Calculated properties

scalar-relativistic r²SCAN predicts that the hydrogen–hafnium neutral-atom pair in isolation (screened-to-unscreened ratio of the internuclear potential, for the lowest state found) (remark: not checked against measurements; lacks spin-orbit coupling, which matters here) has a φ(r = 1 Å) of 0.00842, a φ(r = 1.1 Å) of 0.00490, a φ(r = 1.2 Å) of 0.00216, a φ(r = 1.3 Å) of 2.79e-05 and a φ(r = 1.4 Å) of -0.00161. scalar-relativistic r²SCAN gives the sulfur–osmium neutral-atom pair in isolation (screened-to-unscreened ratio of the internuclear potential, for the lowest state found) (remark: not checked against measurements) a φ(r = 0.3 Å) of 0.122, a φ(r = 0.35 Å) of 0.0955, a φ(r = 0.4 Å) of 0.0756, a φ(r = 0.45 Å) of 0.0600, a φ(r = 0.5 Å) of 0.0480 and a φ(r = 0.6 Å) of 0.0317. scalar-relativistic r²SCAN predicts that the iodine–xenon neutral-atom pair in isolation (screened-to-unscreened ratio of the internuclear potential, for the lowest state found) (remark: not checked against measurements) has a φ(r = 0.8 Å) of 0.0158, a φ(r = 0.9 Å) of 0.0115, a φ(r = 1 Å) of 0.00841, a φ(r = 1.1 Å) of 0.00627, a φ(r = 1.2 Å) of 0.00476 and a φ(r = 1.3 Å) of 0.00366. scalar-relativistic r²SCAN predicts that the lithium–zirconium neutral-atom pair in isolation (screened-to-unscreened ratio of the internuclear potential, for the lowest state found) (remark: not checked against measurements; r2SCAN's free Zr atom has a configuration that isn't the lowest in CCSD(T)) has a φ(r = 0.6 Å) of 0.0610, a φ(r = 0.7 Å) of 0.0443, a φ(r = 0.8 Å) of 0.0328, a φ(r = 0.9 Å) of 0.0242, a φ(r = 1 Å) of 0.0177 and a φ(r = 1.1 Å) of 0.0128. scalar-relativistic r²SCAN gives an isolated pair of neutral Mo and Tl atoms (lowest electronic state found, the interaction energy over the bare nuclei's repulsion) (remark: not checked against measurements) a φ(r = 0.4 Å) of 0.0635, a φ(r = 0.45 Å) of 0.0498, a φ(r = 0.5 Å) of 0.0396, a φ(r = 0.6 Å) of 0.0262, a φ(r = 0.7 Å) of 0.0178 and a φ(r = 0.8 Å) of 0.0121. scalar-relativistic r²SCAN predicts that an isolated pair of neutral C and Os atoms (lowest electronic state found, the interaction energy over the bare nuclei's repulsion) (remark: not checked against measurements) has a φ(r = 0.2 Å) of 0.219, a φ(r = 0.25 Å) of 0.168, a φ(r = 0.3 Å) of 0.131, a φ(r = 0.35 Å) of 0.103, a φ(r = 0.4 Å) of 0.0816 and a φ(r = 0.45 Å) of 0.0652. scalar-relativistic r²SCAN predicts that an isolated pair of neutral C and Pb atoms (lowest electronic state found, the interaction energy over the bare nuclei's repulsion) (remark: not checked against measurements) has a φ(r = 0.5 Å) of 0.0571, a φ(r = 0.6 Å) of 0.0386 and a φ(r = 0.7 Å) of 0.0262. scalar-relativistic r²SCAN gives the hydrogen–argon neutral-atom pair in isolation (screened-to-unscreened ratio of the internuclear potential, for the lowest state found) (remark: not checked against measurements) a φ(r = 0.25 Å) of 0.303, a φ(r = 0.3 Å) of 0.260, a φ(r = 0.35 Å) of 0.223, a φ(r = 0.4 Å) of 0.190, a φ(r = 0.45 Å) of 0.160 and a φ(r = 0.5 Å) of 0.134. scalar-relativistic r²SCAN gives the molybdenum–technetium neutral-atom pair in isolation (screened-to-unscreened ratio of the internuclear potential, for the lowest state found) (remark: not checked against measurements; r2SCAN's free Tc atom has a configuration that isn't the lowest in CCSD(T)) a φ(r = 1 Å) of 0.00682, a φ(r = 1.1 Å) of 0.00440, a φ(r = 1.2 Å) of 0.00278, a φ(r = 1.3 Å) of 0.00169, a φ(r = 1.4 Å) of 0.000949 and a φ(r = 1.5 Å) of 0.000458. scalar-relativistic r²SCAN predicts that the boron–mercury neutral-atom pair in isolation (screened-to-unscreened ratio of the internuclear potential, for the lowest state found) (remark: not checked against measurements) has a φ(r = 1.1 Å) of 0.00610, a φ(r = 1.2 Å) of 0.00423, a φ(r = 1.3 Å) of 0.00290, a φ(r = 1.4 Å) of 0.00193, a φ(r = 1.5 Å) of 0.00124 and a φ(r = 1.6 Å) of 0.000741. scalar-relativistic r²SCAN predicts that the iron–rubidium neutral-atom pair in isolation (screened-to-unscreened ratio of the internuclear potential, for the lowest state found) (remark: not checked against measurements) has a φ(r = 1.2 Å) of 0.00385, a φ(r = 1.3 Å) of 0.00268, a φ(r = 1.4 Å) of 0.00185, a φ(r = 1.5 Å) of 0.00128, a φ(r = 1.6 Å) of 0.000900 and a φ(r = 1.8 Å) of 0.000459. scalar-relativistic r²SCAN predicts that the selenium–hafnium neutral-atom pair in isolation (screened-to-unscreened ratio of the internuclear potential, for the lowest state found) (remark: not checked against measurements) has a φ(r = 0.8 Å) of 0.0112 and a φ(r = 0.9 Å) of 0.00776.